the reaction Ru(CH2CHCHCH2)(PhEt)* → Ru(CH2CHCHCH2)* + PhEt* on Ru(10-15) precovered with 5.9 O per nm², 1.69 nm² cell, PhEt: ethylbenzene | RPBE//rev-vdW-DF2 (remark: the layer rearranges into a higher form than its reference, and a lower one may exist; the search may have missed a lower arrangement of the layer; a lower path, on which other bonds change too, may exist; the clean surface's value is doubtful; only an estimate, as no saddle converged) | coverage-induced shift of the transition-state energy from its clean-surface value, both relative to the gas phase: 2.34 eV